- Al3 Ir2 Rh1 in P-3m1: PBE (remark: doubtful) N(E) within ~0.4 eV of E<sub>F</sub> 0.299 states/eV per atom
- Ga1 Sn1 in I-4m2: PBE N(E) within ~0.4 eV of E<sub>F</sub> 0.515 states/eV per atom
- Fe1 O6 Sr2 Ti1 in P4/mmm: LDA N(E) within ~0.4 eV of E<sub>F</sub> 0.176 states/eV per atom, spin polarization P close to the Fermi level -52.24 %, highest spin moment of any atom 2.650 μ_B
- C2 Si3 in R3m, substitutional B on the C site (site 4 of 4), 25% B: GFN1-xTB (tight binding) N(E) within ~0.4 eV of E<sub>F</sub> 0.175 states/eV per atom
- rutile-type RuO<sub>2</sub>, neutral B interstitial, 24-atom cell: PBEsol N(E) within ~0.4 eV of E<sub>F</sub> 0.533 states/eV per atom
- Si4 Ta1 W1 in C2/m, substitutional Nb on the W site, 25% Nb: SCAN N(E) within ~0.4 eV of E<sub>F</sub> 0.242 states/eV per atom
- Ba3 Bi1 Sb1 Sr1 in Imm2: PBEsol N(E) within ~0.4 eV of E<sub>F</sub> 0.557 states/eV per atom, formation energy referenced to the I4mm phases of Ba<sub>4</sub>BiSb and Sr<sub>4</sub>BiSb -6.767 meV atom⁻¹
- Mo1 Se4 Ta1 in P-6m2: rev-vdW-DF2 N(E) within ~0.4 eV of E<sub>F</sub> 0.370 states/eV per atom
- Fe1 In2 S4 in I4<sub>1</sub>/amd, substitutional Br on the S site, 1 in 16: PBEsol N(E) within ~0.4 eV of E<sub>F</sub> 0.415 states/eV per atom, spin polarization P close to the Fermi level -97.71 %, total magnetization of the cell 15 μ_B, highest spin moment of any atom 3.000 μ_B
- Zr2Rh in I4/mcm, Pd substituting for Rh, 1 in 8: r²SCAN N(E) within ~0.4 eV of E<sub>F</sub> 1.201 states/eV per atom
- Ba1 P1 Pt1 in P2<sub>1</sub>3, substitutional Te on the P site, 25% Te: r²SCAN N(E) within ~0.4 eV of E<sub>F</sub> 0.420 states/eV per atom
- Li1 Sn1 Sr1 in P6<sub>3</sub>/mmc, substitutional In on the Sn site, 8.33% In: PBEsol N(E) within ~0.4 eV of E<sub>F</sub> 0.251 states/eV per atom
- C1 Ge1 Si2 in R3m: PBE N(E) within ~0.4 eV of E<sub>F</sub> 0.216 states/eV per atom
- Hf1 Nb1 S4 in P-3m1, substitutional Bi on the S site (next to 3 Nb), 25% Bi: AM05 N(E) within ~0.4 eV of E<sub>F</sub> 0.416 states/eV per atom
- MoRu4 in P-6m2, Co substituting for Ru (site 3 of 5), 12.5% Co: PBEsol N(E) within ~0.4 eV of E<sub>F</sub> 0.982 states/eV per atom, spin polarization P close to the Fermi level -2.31 %, highest spin moment of any atom 1.168 μ_B
- In5AlN2Sb4 in Pm: r2SCAN+D3(BJ) N(E) within ~0.4 eV of E<sub>F</sub> 0.148 states/eV per atom
- In2 Mg5 in C2/m: r²SCAN N(E) within ~0.4 eV of E<sub>F</sub> 0.340 states/eV per atom
- ordered WGe<sub>0.5</sub>Si<sub>1.5</sub> in Cmmm: PBEsol N(E) within ~0.4 eV of E<sub>F</sub> 0.163 states/eV per atom
- C1 Ge5 in I-4m2, neutral H interstitial, 30-atom cell: r²SCAN N(E) within ~0.4 eV of E<sub>F</sub> 0.150 states/eV per atom
- MgAgSb in F-43m, S substituting for Sb, 1 in 8: PBEsol N(E) within ~0.4 eV of E<sub>F</sub> 0.195 states/eV per atom
- Cr<sub>2</sub>GaC MAX phase: r²SCAN N(E) within ~0.4 eV of E<sub>F</sub> 0.820 states/eV per atom
- MoN in P63/mmc: PBEsol N(E) within ~0.4 eV of E<sub>F</sub> 0.405 states/eV per atom
- Hf1 O4 W1 in Pmn2<sub>1</sub>: r²SCAN N(E) within ~0.4 eV of E<sub>F</sub> 0.338 states/eV per atom
- half-Heusler TiFeSb: PBE N(E) within ~0.4 eV of E<sub>F</sub> 0.864 states/eV per atom, spin polarization P close to the Fermi level -62.21 %, highest spin moment of any atom 1.385 μ_B
- ScTaFe2 in Fm-3m, Al substituting for Fe, 1 in 16: PBEsol (remark: doubtful: the average over energy may be far from the value at the Fermi level itself, and can even change the other way) N(E) within ~0.4 eV of E<sub>F</sub> 0.515 states/eV per atom
- Pt2 S4 Se2 Ta1 in P-3m1, substitutional I on the Se site, 1 in 8: vdW-DF-C09 N(E) within ~0.4 eV of E<sub>F</sub> 0.347 states/eV per atom
- ordered Ga<sub>0.2</sub>Al<sub>0.8</sub> in P-1, neutral vacant Al site (next to 9 Al and 3 Ga), 35-atom cell: PBEsol N(E) within ~0.4 eV of E<sub>F</sub> 0.400 states/eV per atom
- La1 Sb2 Te2 Y1 in P4mm, neutral vacant Sb site, 24-atom cell: PBEsol (remark: doubtful) N(E) within ~0.4 eV of E<sub>F</sub> 0.282 states/eV per atom
- YbBiSb in Amm2, Ge substituting for Sb (next to 4 Bi, 2 Sb and 6 Yb), 1 in 12: PBE N(E) within ~0.4 eV of E<sub>F</sub> 1.324 states/eV per atom
- rock-salt ZrN in Fm-3m, C substituting for N, 1 in 16: PBEsol N(E) within ~0.4 eV of E<sub>F</sub> 0.309 states/eV per atom
- Cd1 Li1 Pd5 Pt1 in P4/mmm: PBE N(E) within ~0.4 eV of E<sub>F</sub> 0.789 states/eV per atom
- Co2 Ni1 Si6 in P-3m1, substitutional In on the Si site (next to 1 Co and 3 Ni), 4.17% In: PW91 N(E) within ~0.4 eV of E<sub>F</sub> 0.268 states/eV per atom